Relaxed structures from a DFT study of a Ga vacancy near the interface of HfO2 on GaAs(110)

They can include metastable forms and reference structures, such as a clean host or a free molecule. Learned potentials proposed many of the starting structures, and made any amorphous part.

A periodic cell (As48Ga47H4Hf39O78, net moment 1 μB), relaxed in r2SCAN:
216
Lattice="11.3358 0 0 0 12.0234 0 -0.0142 0.5917 27.5038" pbc="T T T"
As 7.064 0.124 0.013
Ga 8.229 2.261 0.104
Ga 3.42 10.891 0.248
As 6.888 4.355 0.288
Ga 8.657 10.337 0.452
As 1.053 10.976 0.473
As 1.504 4.177 0.576
Ga 8.475 6.129 0.65
As 7.323 8.288 0.656
As 1.066 8.416 0.663
Ga 2.621 6.272 0.831
As 9.912 2.108 2.128
Ga 5.858 0.319 2.219
As 4.194 2.23 2.193
Ga 5.604 4.201 2.396
As 4.412 10.325 2.38
Ga 0.022 4.064 2.455
As 4.332 6.318 2.521
Ga 5.752 8.301 2.533
Ga 11.319 12.053 2.461
As 9.931 6.079 2.572
As 9.809 10.165 2.619
Ga 11.176 8.156 2.717
Ga 2.962 2.2 4.311
Ga 8.57 2.181 4.264
Ga 2.861 10.256 4.35
As 1.455 0.234 4.409
As 7.076 0.255 4.372
As 1.475 4.169 4.428
As 7.077 4.161 4.389
Ga 2.849 6.215 4.491
Ga 8.466 6.158 4.522
As 1.448 8.228 4.53
As 7.087 8.198 4.551
Ga 8.407 10.242 4.569
As 9.94 2.211 6.328
Ga 0.028 0.213 6.436
Ga 5.671 0.208 6.375
As 4.244 2.185 6.425
Ga 0.04 4.199 6.409
Ga 5.684 4.164 6.425
As 4.248 10.222 6.396
As 4.27 6.181 6.492
As 9.939 6.199 6.472
Ga 0.011 8.22 6.517
Ga 5.643 8.207 6.507
As 9.936 10.233 6.491
Ga 8.511 2.196 8.341
Ga 2.839 2.183 8.448
As 1.452 4.203 8.4
As 7.085 4.192 8.439
Ga 2.836 10.228 8.426
As 7.105 12.202 8.366
As 1.407 0.195 8.479
Ga 2.862 6.201 8.504
Ga 8.504 6.202 8.462
As 1.443 8.201 8.502
As 7.091 8.22 8.485
Ga 8.54 10.208 8.506
As 9.966 2.212 10.328
Ga 5.671 12.204 10.346
Ga 0.053 4.208 10.378
Ga 5.627 4.188 10.435
As 4.235 2.167 10.468
As 4.262 6.221 10.527
As 9.924 6.185 10.456
Ga 0.05 8.155 10.525
Ga 5.647 8.25 10.469
As 4.196 10.231 10.46
As 9.991 10.173 10.515
Ga 0.019 12.221 10.537
As 7.266 12.192 12.219
Ga 8.491 2.282 12.251
As 1.518 4.178 12.337
As 7.026 4.199 12.435
Ga 8.38 6.223 12.365
As 7.021 8.241 12.474
Ga 8.567 10.134 12.505
Ga 2.732 10.22 12.49
Ga 2.908 2.14 12.578
As 1.453 8.122 12.564
As 1.361 12.243 12.636
Ga 2.968 6.151 12.655
Ga 5.658 12.107 13.943
As 10.009 2.337 14.205
Ga 11.318 4.492 14.155
As 9.668 6.241 14.412
Ga 11.177 8.195 14.413
As 4.14 10.235 14.416
Ga 5.689 4.164 14.524
Ga 5.637 8.255 14.525
As 4.33 2.071 14.573
Ga 11.128 12.235 14.637
As 9.798 10.198 14.684
As 4.294 6.186 14.76
H 8.955 2.4 15.289
O 1.158 5.042 15.434
O 6.472 11.671 15.604
H 6.577 8.489 15.75
O 7.023 4.131 15.954
O 0.405 8.011 16.309
O 0.09 0.737 16.525
Hf 4.372 11.929 16.636
Hf 8.329 5.622 16.737
Hf 1.555 6.249 16.831
O 8.662 7.905 17.213
O 9.068 3.828 17.317
Hf 10.247 9.071 17.322
O 6.527 6.304 17.432
Hf 7.245 11.625 17.383
O 3.092 1.195 17.494
O 5.863 1.204 17.467
O 2.738 10.756 17.488
Hf 6.925 2.876 17.616
O 3.225 7.495 17.632
O 8.539 1.32 17.686
Hf 10.399 2.344 17.664
O 2.883 4.922 17.725
O 5.381 10.527 17.818
O 8.988 10.665 17.817
O 5.091 3.782 17.864
O 0.222 5.518 18.047
Hf 4.631 5.951 18.01
Hf 1.299 12.198 18.074
O 1.09 2.469 18.228
Hf 3.2 3.029 18.406
Hf 3.694 9.294 18.492
O 8.717 5.966 18.742
O 0.087 10.419 18.662
Hf 7.416 7.582 18.924
O 10.654 7.936 19.034
O 10.815 0.938 19.146
O 5.271 7.782 19.225
O 7.258 11.812 19.487
Hf 10.545 5.941 19.643
Hf 9.325 11.701 19.604
O 7.164 3.218 19.657
O 10.429 3.46 19.696
O 2.156 9.053 19.868
O 7.693 9.287 19.882
O 1.924 0.67 20.015
O 4.921 5.24 19.975
O 4.324 2.143 20.064
O 2.243 3.753 20.084
O 4.159 10.402 20.242
Hf 0.171 9.148 20.361
Hf 0.724 2.409 20.481
Hf 6.255 10.489 20.614
O 7.242 6.82 20.815
Hf 8.778 3.394 20.936
Hf 5.532 3.458 20.949
O 8.947 1.254 20.99
O 0.666 6.364 21.06
O 10.137 10.584 21.06
O 9.403 5.283 21.218
Hf 3.486 0.568 21.268
Hf 5.251 6.804 21.264
O 3.278 7.062 21.444
Hf 2.26 5.163 21.597
O 5.43 12.123 21.589
O 10.036 8.008 21.65
Hf 3.119 9.162 21.77
O 5.292 8.834 21.854
O 0.187 1.273 22.138
O 7.219 4.347 22.109
O 0.917 3.673 22.181
O 4.116 4.292 22.247
O 1.13 8.909 22.234
O 7.517 10.844 22.305
O 2.9 1.849 22.634
Hf 8.174 6.261 22.566
O 5.955 2.328 22.687
Hf 9.17 9.557 22.687
O 3.079 11.06 22.651
Hf 9.677 0.91 22.882
O 9.326 3.005 22.868
Hf 0.191 7.228 23.061
O 5.862 6.499 23.177
O 7.722 8.258 23.306
O 1.777 5.882 23.424
Hf 6.279 12.266 23.376
O 10.002 6.004 23.6
O 10.002 11.12 23.749
Hf 0.977 2.388 23.828
Hf 4.231 3.074 23.947
O 3.552 8.679 23.884
Hf 5.781 8.65 23.907
O 7.915 1.138 24.046
Hf 7.581 3.183 23.994
O 10.219 8.569 24.128
O 5.526 10.613 24.285
O 4.662 1.018 24.471
O 7.809 5.321 24.469
Hf 3.448 11.499 24.624
O 10.712 1.417 24.655
O 4.004 5.079 24.829
O 1.704 12.464 24.769
O 2.481 3.189 24.931
O 5.911 3.538 25.02
O 0.214 4.197 24.995
Hf 5.835 5.694 25.204
O 0.819 7.233 25.204
O 0.911 9.829 25.219
Hf 9.807 5.064 25.363
Hf 2.04 5.247 25.358
Hf 11.255 11.577 25.363
O 5.734 7.627 25.565
Hf 2.511 8.555 25.587
O 8.805 3.361 25.774
Hf 10.637 8.51 26.045
O 3.468 10.217 26.231
O 3.08 6.861 26.461
O 9.85 10.355 26.479
O 9.688 6.736 26.564
H 3.981 0.629 26.875
H 6.36 8.806 27.004

A periodic cell (As48Ga47H4Hf39O78, charge -1), relaxed in r2SCAN:
216
Lattice="11.3358 0 0 0 12.0234 0 -0.0142 0.5917 27.5038" pbc="T T T"
As 7.062 0.11 0.007
Ga 8.195 2.272 0.136
As 1.102 0.22 0.318
As 6.884 4.376 0.297
As 1.202 4.161 0.453
Ga 8.704 10.367 0.475
Ga 8.46 6.19 0.627
As 1.33 8.235 0.648
As 7.304 8.35 0.669
Ga 2.515 6.165 0.799
Ga 2.468 2.161 0.85
As 4.095 10.258 2.112
Ga 5.78 12.037 2.197
As 9.757 2.226 2.261
As 4.343 2.121 2.369
Ga 5.612 4.26 2.4
Ga 11.263 0.276 2.499
Ga 11.214 4.158 2.531
As 4.27 6.274 2.471
Ga 5.584 8.393 2.494
As 9.901 6.216 2.569
Ga 11.315 8.227 2.599
As 9.95 10.252 2.56
As 7.046 0.198 4.343
Ga 8.45 2.197 4.342
Ga 2.954 10.251 4.279
As 1.438 0.206 4.433
Ga 2.873 2.186 4.416
As 1.445 4.198 4.417
As 7.027 4.193 4.42
Ga 2.841 6.239 4.469
Ga 8.421 6.207 4.501
As 7.045 8.237 4.473
As 1.464 8.259 4.521
Ga 8.463 10.242 4.496
As 9.908 2.207 6.348
Ga 0.007 0.211 6.444
Ga 5.669 0.179 6.365
As 4.258 2.19 6.444
Ga 0.003 4.203 6.402
Ga 5.648 4.208 6.446
As 4.22 10.231 6.411
As 4.255 6.22 6.483
As 9.912 6.211 6.453
Ga 0.011 8.22 6.489
Ga 5.654 8.245 6.473
As 9.928 10.223 6.476
As 7.099 0.181 8.364
Ga 2.828 2.184 8.45
Ga 8.5 2.201 8.361
As 1.443 4.211 8.384
As 7.075 4.2 8.445
Ga 2.823 10.23 8.431
As 1.394 0.199 8.487
Ga 2.852 6.218 8.493
Ga 8.498 6.21 8.455
As 1.425 8.206 8.497
As 7.083 8.225 8.471
Ga 8.534 10.209 8.492
As 9.963 2.218 10.34
Ga 5.666 12.203 10.341
Ga 0.053 4.212 10.371
Ga 5.622 4.194 10.438
As 4.23 2.17 10.469
As 4.253 6.225 10.521
As 9.921 6.188 10.452
Ga 0.045 8.159 10.523
Ga 5.642 8.252 10.456
As 4.188 10.232 10.463
As 9.985 10.177 10.508
Ga 0.014 12.224 10.543
As 7.266 12.195 12.215
Ga 8.49 2.286 12.26
As 1.518 4.18 12.333
As 7.023 4.203 12.438
Ga 8.381 6.224 12.362
As 7.019 8.242 12.461
Ga 8.566 10.135 12.501
Ga 2.735 10.22 12.493
Ga 2.91 2.141 12.579
As 1.45 8.124 12.566
As 1.361 12.243 12.64
Ga 2.969 6.154 12.652
Ga 5.668 12.111 13.947
As 10.015 2.337 14.209
Ga 11.323 4.495 14.155
As 9.67 6.242 14.41
Ga 11.178 8.196 14.421
As 4.15 10.236 14.413
Ga 5.695 4.165 14.53
Ga 5.643 8.254 14.516
As 4.333 2.074 14.575
Ga 11.128 12.228 14.638
As 9.792 10.195 14.685
As 4.296 6.189 14.757
H 8.965 2.4 15.297
O 1.163 5.05 15.43
O 6.492 11.678 15.6
H 6.594 8.483 15.734
O 7.035 4.123 15.951
O 0.412 8.015 16.314
O 0.093 0.716 16.521
Hf 4.38 11.918 16.634
Hf 8.34 5.615 16.739
Hf 1.574 6.25 16.831
O 8.672 7.901 17.215
O 9.082 3.82 17.311
Hf 10.257 9.068 17.339
O 6.54 6.298 17.423
Hf 7.253 11.617 17.387
O 3.091 1.183 17.481
O 5.864 1.194 17.471
O 2.75 10.744 17.494
Hf 6.935 2.866 17.616
O 3.241 7.489 17.638
O 8.534 1.316 17.671
Hf 10.402 2.327 17.663
O 2.898 4.916 17.715
O 5.099 3.775 17.845
O 5.389 10.51 17.783
O 9.003 10.666 17.825
O 0.24 5.528 18.046
Hf 4.649 5.942 18.014
Hf 1.304 12.181 18.073
O 1.09 2.455 18.214
Hf 3.216 3.015 18.39
Hf 3.719 9.29 18.502
O 8.725 5.954 18.741
O 0.102 10.403 18.671
Hf 7.429 7.578 18.93
O 10.812 0.918 19.139
O 10.64 7.934 19.056
O 5.294 7.762 19.218
O 7.259 11.799 19.49
Hf 10.557 5.931 19.647
Hf 9.327 11.681 19.633
O 7.175 3.211 19.654
O 10.438 3.455 19.691
O 2.175 9.059 19.875
O 7.711 9.288 19.878
O 1.936 0.667 20.002
O 4.344 2.131 20.045
O 4.964 5.22 19.965
O 2.258 3.743 20.055
O 4.212 10.392 20.236
Hf 0.188 9.136 20.38
Hf 0.734 2.4 20.468
Hf 6.295 10.481 20.666
O 7.269 6.82 20.819
Hf 8.788 3.397 20.942
O 8.957 1.254 20.983
Hf 5.545 3.438 20.957
O 0.677 6.371 21.043
O 10.163 10.577 21.086
Hf 3.51 0.543 21.248
O 9.42 5.283 21.225
Hf 5.282 6.777 21.27
O 3.306 7.035 21.391
Hf 2.275 5.163 21.557
O 5.452 12.125 21.614
O 10.047 8.012 21.694
O 5.321 8.808 21.846
Hf 3.143 9.13 21.783
O 0.195 1.275 22.122
O 7.235 4.346 22.117
O 0.953 3.661 22.153
O 4.126 4.276 22.226
O 1.15 8.894 22.237
O 7.589 10.889 22.314
O 2.96 1.82 22.632
Hf 8.195 6.271 22.586
O 3.075 11.031 22.598
O 5.975 2.327 22.706
Hf 9.203 9.544 22.748
Hf 9.688 0.901 22.881
O 9.338 2.996 22.862
Hf 0.212 7.241 23.102
O 5.891 6.486 23.183
O 7.726 8.269 23.315
O 1.807 5.884 23.381
Hf 6.299 12.287 23.406
O 10.014 6.012 23.612
Hf 0.991 2.396 23.821
O 10.056 11.128 23.784
Hf 4.257 3.055 23.95
O 3.566 8.606 23.863
Hf 5.745 8.629 23.922
Hf 7.619 3.194 24.022
O 7.945 1.147 24.072
O 10.252 8.582 24.197
O 5.553 10.602 24.209
O 7.835 5.325 24.492
O 4.696 1.017 24.558
O 10.724 1.429 24.629
Hf 3.449 11.488 24.575
O 1.714 12.482 24.712
O 4.036 5.057 24.774
O 2.507 3.178 24.948
O 0.236 4.187 24.909
O 5.938 3.528 25.036
Hf 5.85 5.687 25.213
O 0.839 7.207 25.182
O 0.969 9.844 25.234
Hf 2.075 5.292 25.291
Hf 9.863 5.074 25.388
Hf 11.301 11.591 25.357
O 5.739 7.612 25.586
Hf 2.585 8.621 25.702
O 8.838 3.384 25.809
Hf 10.756 8.514 26.131
O 3.549 10.276 26.082
O 3.097 6.774 26.431
O 9.707 6.764 26.577
O 10.039 10.42 26.598
H 6.415 8.959 26.959
H 0.072 1.833 27.29

A periodic cell (As48Ga47H4Hf39O78, charge -3), relaxed in r2SCAN:
216
Lattice="11.3358 0 0 0 12.0234 0 -0.0142 0.5917 27.5038" pbc="T T T"
As 7.035 0.113 0.053
Ga 8.206 2.26 0.106
As 1.144 0.065 0.318
As 6.903 4.364 0.308
As 1.395 4.101 0.415
Ga 8.682 10.356 0.478
Ga 2.644 1.995 0.587
Ga 8.491 6.175 0.631
As 1.34 8.226 0.637
Ga 2.574 6.199 0.724
As 7.321 8.325 0.684
As 4.165 10.249 2.133
As 9.844 2.194 2.192
Ga 5.786 0.064 2.256
Ga 0.012 0.217 2.433
As 4.313 2.107 2.414
Ga 11.329 4.126 2.417
Ga 5.614 4.218 2.398
As 4.313 6.271 2.444
As 9.974 6.179 2.546
Ga 5.639 8.372 2.513
Ga 11.333 8.234 2.575
As 9.957 10.248 2.557
Ga 8.531 2.189 4.286
Ga 2.969 10.249 4.266
As 1.47 0.203 4.426
As 7.108 0.198 4.359
Ga 2.916 2.181 4.424
As 1.478 4.184 4.391
As 7.076 4.171 4.401
Ga 2.871 6.227 4.427
Ga 8.486 6.176 4.473
As 1.489 8.249 4.506
As 7.108 8.212 4.481
Ga 8.504 10.231 4.5
As 9.951 2.202 6.33
Ga 0.049 0.203 6.431
Ga 5.711 0.18 6.361
Ga 0.05 4.197 6.377
Ga 5.697 4.191 6.427
As 9.954 6.201 6.447
As 4.266 10.221 6.392
As 4.292 2.181 6.458
As 4.292 6.205 6.454
Ga 0.055 8.21 6.481
Ga 5.696 8.227 6.459
As 9.971 10.213 6.48
Ga 8.541 2.196 8.342
As 1.482 4.205 8.372
As 7.113 4.195 8.438
Ga 8.539 6.204 8.446
Ga 2.87 10.224 8.414
As 7.137 12.198 8.362
As 1.434 0.192 8.482
Ga 2.87 2.179 8.453
Ga 2.897 6.209 8.47
As 1.468 8.198 8.493
As 7.118 8.217 8.465
Ga 8.573 10.201 8.488
As 10.002 2.213 10.327
Ga 5.702 12.201 10.337
Ga 0.092 4.21 10.36
Ga 5.66 4.19 10.434
As 9.958 6.186 10.448
Ga 5.677 8.247 10.447
As 4.263 2.167 10.472
As 4.285 6.22 10.508
Ga 0.088 8.156 10.524
As 4.221 10.229 10.455
As 10.021 10.171 10.507
Ga 0.054 12.217 10.54
As 7.304 12.197 12.203
Ga 8.531 2.286 12.251
As 1.545 4.18 12.329
As 7.055 4.198 12.435
Ga 8.415 6.221 12.36
As 7.053 8.241 12.449
Ga 8.602 10.136 12.503
Ga 2.771 10.223 12.494
Ga 2.935 2.135 12.576
Ga 2.999 6.154 12.643
As 1.477 8.126 12.577
As 1.382 12.239 12.65
Ga 5.721 12.118 13.952
As 10.044 2.348 14.205
Ga 0.016 4.512 14.157
As 9.682 6.242 14.418
Ga 11.195 8.196 14.441
As 4.2 10.24 14.401
Ga 5.713 4.162 14.53
Ga 5.671 8.241 14.503
As 4.363 2.065 14.556
As 4.319 6.184 14.735
As 9.81 10.195 14.686
Ga 11.137 12.234 14.666
H 8.991 2.427 15.289
O 1.205 5.099 15.403
O 6.584 11.713 15.57
H 6.635 8.461 15.707
O 7.026 4.115 15.952
O 0.403 8.023 16.325
O 0.082 0.712 16.531
Hf 4.348 11.932 16.632
Hf 8.323 5.629 16.759
Hf 1.563 6.25 16.866
O 8.656 7.91 17.226
O 9.055 3.823 17.313
O 3.055 1.205 17.449
O 6.517 6.291 17.417
Hf 10.251 9.079 17.371
Hf 7.221 11.606 17.397
O 5.831 1.187 17.458
O 2.751 10.765 17.499
Hf 6.909 2.861 17.628
O 3.228 7.471 17.626
O 8.5 1.32 17.699
Hf 10.377 2.333 17.697
O 2.869 4.904 17.746
O 5.38 10.499 17.688
O 5.069 3.764 17.835
O 8.977 10.67 17.857
O 0.181 5.524 18.019
Hf 4.63 5.925 18.04
Hf 1.288 12.183 18.103
O 1.051 2.476 18.21
Hf 3.201 2.989 18.436
Hf 3.724 9.287 18.51
O 0.121 10.394 18.648
O 8.695 5.966 18.744
Hf 7.389 7.589 18.948
O 10.784 0.9 19.149
O 10.638 7.942 19.06
O 5.269 7.741 19.206
O 7.186 11.816 19.51
Hf 10.529 5.934 19.647
O 7.141 3.219 19.655
O 10.396 3.451 19.675
Hf 9.271 11.697 19.673
O 2.183 9.066 19.861
O 7.676 9.292 19.901
O 1.946 0.756 19.985
O 4.94 5.217 19.971
O 4.348 2.118 20.06
O 2.237 3.738 20.081
O 4.3 10.341 20.181
Hf 0.204 9.139 20.399
Hf 0.696 2.409 20.484
O 7.227 6.796 20.806
Hf 6.308 10.513 20.758
Hf 8.752 3.397 20.943
O 8.92 1.273 20.971
Hf 5.505 3.43 20.987
O 0.65 6.367 21.009
O 10.181 10.592 21.08
O 9.388 5.284 21.216
Hf 5.236 6.782 21.298
Hf 3.406 0.555 21.407
O 3.277 7.027 21.371
Hf 2.248 5.191 21.546
O 10.051 8.04 21.678
Hf 3.148 9.219 21.799
O 5.333 8.814 21.878
O 5.28 11.932 21.918
O 0.118 1.303 22.123
O 0.858 3.709 22.133
O 7.199 4.317 22.115
O 4.101 4.328 22.239
O 1.153 8.818 22.23
O 2.662 11.034 22.295
O 7.668 10.974 22.285
Hf 8.153 6.268 22.582
O 2.853 1.928 22.686
O 5.852 2.318 22.724
Hf 9.192 9.571 22.749
Hf 9.602 0.876 22.895
O 9.279 2.987 22.869
Hf 0.178 7.246 23.099
O 5.889 6.459 23.191
O 7.737 8.243 23.25
O 1.772 5.891 23.366
O 9.959 6.027 23.602
Hf 6.155 12.195 23.683
Hf 0.911 2.475 23.803
O 10.019 11.144 23.823
O 3.639 8.692 23.861
Hf 4.193 3.103 23.961
Hf 7.543 3.174 23.997
Hf 5.784 8.63 23.965
O 7.849 1.147 24.081
O 10.227 8.59 24.198
O 7.801 5.304 24.481
O 6.116 10.455 24.538
O 10.66 1.462 24.612
O 4.59 1.042 24.711
O 4.003 5.096 24.81
O 1.681 12.548 24.79
O 2.433 3.239 24.935
O 0.183 4.248 24.906
O 5.892 3.535 25.05
Hf 5.841 5.68 25.223
O 0.841 7.273 25.151
Hf 2.051 5.401 25.303
O 0.899 9.906 25.29
Hf 9.797 5.078 25.37
Hf 11.243 11.688 25.432
O 5.809 7.588 25.618
Hf 2.596 8.844 25.604
O 8.791 3.367 25.794
Hf 3.199 12.363 26.003
Hf 10.754 8.547 26.122
O 3.571 10.486 26.104
O 3.087 6.969 26.351
O 9.709 6.759 26.569
O 9.986 10.425 26.617
H 3.767 2.115 26.944
H 6.423 8.916 26.983

A periodic cell (As48Ga47H4Hf39O78, net moment 1 μB), relaxed in r2SCAN:
216
Lattice="11.3358 0 0 0 12.0234 0 -0.0142 0.5917 27.5038" pbc="T T T"
H 2.074 1.111 0.11
Ga 8.245 2.26 0.119
As 6.902 4.362 0.291
As 1.233 4.39 0.485
Ga 8.669 10.35 0.468
Ga 8.458 6.18 0.631
As 1.58 10.949 0.56
As 7.283 8.332 0.663
As 1.187 8.404 0.666
Ga 2.579 2.427 0.819
Ga 2.642 6.352 0.806
As 9.937 2.054 2.12
Ga 5.784 0.127 2.155
As 4.119 10.326 2.228
As 4.36 2.22 2.401
Ga 5.675 4.304 2.412
Ga 0.13 11.991 2.356
Ga 11.236 4.084 2.529
As 4.309 6.325 2.525
Ga 5.622 8.402 2.502
As 9.895 6.133 2.574
As 9.865 10.186 2.593
Ga 11.221 8.172 2.681
Ga 8.552 2.126 4.234
As 7.034 0.2 4.323
As 1.431 0.21 4.442
Ga 2.879 2.187 4.436
As 1.45 4.191 4.422
As 7.103 4.154 4.396
Ga 2.905 10.269 4.37
Ga 2.833 6.24 4.5
Ga 8.433 6.2 4.518
As 7.042 8.232 4.503
As 1.447 8.252 4.538
Ga 8.431 10.239 4.542
As 9.909 2.197 6.319
Ga 5.676 0.188 6.37
Ga 0.002 4.196 6.406
Ga 5.689 4.175 6.427
As 4.243 10.221 6.433
Ga 0.006 0.213 6.457
As 4.261 2.184 6.455
As 4.273 6.187 6.485
As 9.919 6.211 6.465
Ga 0.007 8.22 6.518
Ga 5.652 8.219 6.498
As 9.927 10.226 6.49
Ga 8.503 2.196 8.347
As 1.441 4.202 8.387
As 7.082 4.193 8.444
Ga 2.827 10.228 8.448
As 7.104 12.199 8.364
As 1.399 0.194 8.492
Ga 2.831 2.18 8.465
Ga 2.86 6.2 8.499
Ga 8.502 6.203 8.468
As 1.439 8.197 8.504
As 7.088 8.217 8.484
Ga 8.537 10.204 8.508
As 9.967 2.211 10.329
Ga 5.668 12.201 10.345
Ga 0.054 4.206 10.377
Ga 5.626 4.187 10.442
As 4.233 2.167 10.477
As 4.257 6.217 10.526
As 9.926 6.183 10.458
Ga 0.052 8.152 10.531
Ga 5.643 8.247 10.468
As 4.193 10.229 10.473
As 9.992 10.17 10.516
Ga 0.017 12.219 10.55
As 7.27 12.19 12.213
Ga 8.494 2.28 12.253
As 1.519 4.175 12.337
As 7.028 4.197 12.439
Ga 8.382 6.219 12.367
As 7.022 8.236 12.47
Ga 8.568 10.13 12.507
Ga 2.736 10.219 12.504
Ga 2.909 2.137 12.587
As 1.456 8.121 12.57
As 1.362 12.241 12.646
Ga 2.97 6.147 12.658
Ga 5.671 12.106 13.946
As 10.011 2.335 14.207
Ga 11.322 4.491 14.158
As 9.673 6.24 14.413
Ga 11.182 8.193 14.42
As 4.154 10.233 14.421
Ga 5.698 4.158 14.533
Ga 5.645 8.249 14.524
As 4.338 2.068 14.578
Ga 11.128 12.232 14.646
As 9.798 10.195 14.689
As 4.3 6.181 14.76
H 8.955 2.403 15.289
O 1.165 5.043 15.434
O 6.496 11.679 15.601
H 6.591 8.479 15.744
O 7.036 4.121 15.958
O 0.416 8.009 16.312
O 0.098 0.729 16.53
Hf 4.385 11.928 16.635
Hf 8.341 5.614 16.738
Hf 1.575 6.247 16.831
O 8.674 7.909 17.214
O 9.081 3.82 17.322
Hf 10.261 9.072 17.328
O 6.543 6.298 17.429
Hf 7.256 11.616 17.386
O 3.102 1.189 17.497
O 5.875 1.197 17.472
O 2.754 10.754 17.49
Hf 6.941 2.868 17.626
O 3.246 7.492 17.63
O 8.55 1.314 17.696
Hf 10.411 2.335 17.673
O 2.901 4.917 17.724
O 5.396 10.516 17.795
O 9.001 10.663 17.833
O 5.106 3.774 17.863
O 0.243 5.52 18.049
Hf 4.65 5.945 18.014
Hf 1.311 12.192 18.08
O 1.1 2.459 18.231
Hf 3.218 3.021 18.404
Hf 3.718 9.294 18.488
O 8.733 5.964 18.738
O 0.109 10.414 18.661
Hf 7.434 7.586 18.923
O 10.659 7.936 19.044
O 10.823 0.93 19.154
O 5.292 7.766 19.218
O 7.261 11.813 19.494
Hf 10.559 5.935 19.643
Hf 9.327 11.702 19.623
O 7.178 3.209 19.669
O 10.445 3.458 19.705
O 2.176 9.057 19.862
O 7.704 9.289 19.893
O 1.934 0.669 20.023
O 4.948 5.219 19.979
O 4.338 2.132 20.072
O 2.257 3.745 20.073
O 4.193 10.411 20.237
Hf 0.189 9.151 20.362
Hf 0.737 2.403 20.487
Hf 6.285 10.496 20.651
O 7.267 6.812 20.808
Hf 8.793 3.394 20.949
O 8.966 1.256 21.006
Hf 5.546 3.443 20.965
O 0.674 6.356 21.058
O 10.162 10.588 21.071
O 9.418 5.284 21.222
Hf 3.506 0.542 21.268
Hf 5.281 6.794 21.255
O 3.302 7.04 21.384
Hf 2.287 5.161 21.569
O 5.446 12.127 21.627
O 10.051 8.017 21.666
O 5.322 8.823 21.831
Hf 3.142 9.138 21.757
O 7.239 4.342 22.125
O 0.206 1.28 22.159
O 0.973 3.659 22.184
O 1.151 8.9 22.229
O 4.124 4.269 22.253
O 7.577 10.89 22.317
Hf 8.193 6.27 22.571
O 3.078 11.026 22.636
O 2.965 1.799 22.682
O 5.976 2.328 22.721
Hf 9.197 9.567 22.709
Hf 9.696 0.907 22.902
O 9.35 3.005 22.879
Hf 0.202 7.235 23.061
O 5.894 6.488 23.171
O 7.729 8.273 23.289
O 1.808 5.902 23.393
Hf 6.302 12.287 23.413
O 10.018 6.008 23.603
O 3.582 8.551 23.811
O 10.06 11.126 23.784
Hf 0.993 2.397 23.853
Hf 5.773 8.644 23.898
Hf 4.26 3.063 23.971
Hf 7.615 3.195 24.015
O 7.947 1.15 24.081
O 10.22 8.572 24.157
O 5.54 10.607 24.22
O 7.841 5.331 24.485
O 4.718 1.034 24.593
Hf 3.448 11.532 24.593
O 10.726 1.427 24.68
O 4.03 5.083 24.817
O 1.714 12.507 24.79
O 0.24 4.198 24.948
O 2.508 3.202 24.969
O 5.941 3.55 25.04
Hf 5.86 5.704 25.196
O 0.823 7.224 25.188
O 0.929 9.833 25.203
Hf 2.061 5.296 25.297
Hf 9.85 5.085 25.379
Hf 11.301 11.595 25.394
O 5.759 7.629 25.566
Hf 2.572 8.599 25.551
O 8.839 3.389 25.804
O 3.513 10.229 26.044
Hf 10.7 8.53 26.061
O 3.091 6.859 26.444
O 9.698 6.775 26.573
O 9.962 10.404 26.561
H 6.369 8.889 26.972
As 7.041 0.712 27.49
